Simulation summary

Cs2Se (cesium selenide) (Pnma), neutral Cs monovacancy (3-fold site), 24-atom cell by r2SCAN → net magnetic moment of the simulation cell (spin only) 0.998 μ_B, largest on-site spin moment 0.081 μ_B
Bi2TeSe (P3m1), Cl substituting for Te (site 3 of 3), 1 in 9 by PBE+D3(BJ) (remark: doubtful) → net magnetic moment of the simulation cell (spin only) 0.082 μ_B, largest on-site spin moment 0.004 μ_B
MgZnO2 (Cm), neutral Zn vacancy (site 2 of 3), 36-atom cell by PBE → net magnetic moment of the simulation cell (spin only) 2 μ_B, largest on-site spin moment 0.279 μ_B
Ca2ZnP2 (I4/mmm), Na substituting for Ca, 1 in 10 by LDA (remark: doubtful) → net magnetic moment of the simulation cell (spin only) 0.000 μ_B, largest on-site spin moment 0.000 μ_B
Y2Sc2In3N7 (Imm2), N-site C (site 1 of 7), 14.3% C by LDA (remark: doubtful) → net magnetic moment of the simulation cell (spin only) 0.233 μ_B, largest on-site spin moment 0.063 μ_B
HfZrSi2O8 (I-4), O-site Cl (site 1 of 2), 1 in 16 by r2SCAN → net magnetic moment of the simulation cell (spin only) 1 μ_B, largest on-site spin moment 0.612 μ_B
3C-silicon carbide, neutral Li interstitial, 54-atom cell by PBE (remark: doubtful) → net magnetic moment of the simulation cell (spin only) 0.249 μ_B, largest on-site spin moment 0.001 μ_B
GaAlBAs3 (P3m1), neutral Ga vacancy, 24-atom cell by r2SCAN (remark: doubtful) → net magnetic moment of the simulation cell (spin only) 0.940 μ_B
Rb2ZnNiCl6 (P-3), Rb-site Ba, 1 in 6 by LDA → net magnetic moment of the simulation cell (spin only) 5 μ_B, largest on-site spin moment 1.253 μ_B
willemite-II Si3N4 (I-43d), In substituting for Si, 1 in 12 by SCAN → net magnetic moment of the simulation cell (spin only) 1 μ_B, largest on-site spin moment 0.094 μ_B
MgCdSe2 (P3m1), Se-site Sb (next to 3 Cd and 1 Mg), 1 in 18 by PBEsol+D3(BJ) → net magnetic moment of the simulation cell (spin only) 0.961 μ_B, largest on-site spin moment 0.195 μ_B
WMoSe2Te2 (P3m1), Se-site P (next to 3 W), 12.5% P by rev-vdW-DF2 (remark: doubtful: the moment doesn't fit the electron count, so bands are partly filled on this k-mesh) → net magnetic moment of the simulation cell (spin only) 0.556 μ_B, largest on-site spin moment 0.070 μ_B